First-principles data

When a Ga atom (with a share of the trapped electrons; neighbours O at 1.89 and 1.95 Å; H at 1.62 Å; nearest metal In at 2.61 Å; 1.59 Å from the defect) at an O vacancy holding one H (charge -1; as H on metal; the missing O was bonded to 1 In, 1 Ga and 1 Zn; nearest metals In at 1.5 Å, Ga at 1.6 Å, Ga at 2.6 Å, Ga at 3.5 Å and Ga at 3.6 Å) in amorphous InGaZnO4 is calculated with r2SCAN ΔSCF (remark: not checked against measurements; a learned potential made the glass; the structure isn't a minimum in HSE06; metals trap two of the electrons, and in HSE06 such forms are almost never as stable as charge +1; without the cell's charged background, about 0.2 eV higher per unit of positive charge), the Ga 2p core-level shift (CLS) from the mean Ga binding energy in the pristine film is -0.56 eV.
We ran r2SCAN ΔSCF on Nb on Ga's site in β-Ga2O3 [C2/m] (charge +2, on the Ga site with 6 O at 1.94 to 2.07 Å, atom: Ga with 6 O at 1.91 to 2.16 Å, 3.1 Å from the defect) (remark: such values missed their lab check, which had only other elements) and found that its ΔEB(Ga 2p) relative to the same site in the perfect lattice is 0.95 eV, its Ga 2p XPS chemical shift vs. the mean of all gallium sites in the defect-free crystal is 0.91 eV, its Ga 2p initial-state CLS vs. the equivalent site in defect-free bulk is 0.99 eV and its final-state relaxation contribution to the Ga 2p BE shift from the perfect-lattice value at the same site is -0.04 eV.
When an interstitial W atom (W(i)) in wurtzite gallium nitride (charge +4, atom: Ga with 4 N at 1.84 to 2.14 Å, 1 W at 2.42 Å and 3 Ga at 2.59 to 2.70 Å, 2.4 Å from the defect) is calculated with PBEsol ΔSCF on r2SCAN geometries (remark: such values missed their lab check, which had only other elements), the Ga 2p BE shift vs. pristine crystal is 1.92 eV.
When a Ga atom (with a share of the trapped electrons; neighbours O at 1.83, 1.90 and 1.99 Å; nearest metal In at 2.57 Å; 2.92 Å from the defect) at interstitial H (charge -1; as a hydroxyl; nearest metals Zn at 2.4 Å, Zn at 2.5 Å, Zn at 2.8 Å, In at 2.9 Å and Ga at 2.9 Å) in amorphous In-Ga-Zn oxide (In:Ga:Zn = 1:3:2) is calculated with LAK ΔSCF on r2SCAN geometries (remark: not checked against measurements; a learned potential made the glass; metals trap two of the electrons, and in HSE06 such forms are almost never as stable as charge +1; without the cell's charged background, about 0.2 eV higher per unit of positive charge), the Ga 2p core-level shift (CLS) from the mean Ga binding energy in the pristine film is -0.57 eV.